DFT results

formula, system, theory, remark, "log10 of net reaction events per site per second at 150 °C, disregarding competing reactions", "log10 of net reaction events per site per second at 250 °C, disregarding competing reactions", "log10 of net reaction events per site per second at 350 °C, disregarding competing reactions"
a-SiO2 with an OH site density of 4.1 sites/nm², "reaction O-[C3H9Si]* + Hf(NO3)4 → O-Hf(NO3)3* + [C3H9Si]NO3 at a full inhibitor layer of (dimethylamino)trimethylsilane (bound by SiMe3(NMe2) + H* → SiC3H9* + C2H7N; 2.8 per nm²), less one molecule per cell,, 1.45 nm² cell, gas at 10 Pa", transition-state theory on r²SCAN+rVV10, not checked against measurements; one patch of a glass that a learned potential made; the slab has a lower form; with estimated vibrations, -15.6, -13.2, -11.6